Computed values

Calculations on a defect pair of C in an interstitial position and a substitutional Sb atom (C_{i}–Sb_{Si}) in Si (charge +2, spin 1/2, about Cs symmetry, nucleus: Si with 4 Si at 2.33 to 2.36 Å, 3.36 Å from the atom with the most spin, mean of 2 alike) with PBEsol on HSE06 geometries (remark: another electronic state than HSE06's) yield a net spin within the atom's Voronoi cell of 0.018 electrons.